With DFT-PBE, we obtain for YbB6 (ytterbium hexaboride) (Pm-3m) a longitudinal speed of sound of 6.82 km/s, a transverse speed of sound of 3.80 km/s and a Debye temperature of 531 K. In experiments on it, the Debye temperature is 265 K.